According to DFT (r2SCAN), the (111) orthorhombic Hf$_{2}$AlGe$_{3}$ surface (Amm2) has a surface energy per unit area of 1.54 J m-2.